Calculated properties

tetragonal Cs3CrO4F (space group I4/mcm, no. 140) (compare: mixture) was studied in LDA against the same mixture, where its energy in LDA above the mixture of its competing phases equals -10 meV per atom.

Within LDA against the same mixture, monoclinic Cu2SiS3 (compare: mixture) is found to have an energy in LDA above the mixture of its competing phases of -6 meV per atom.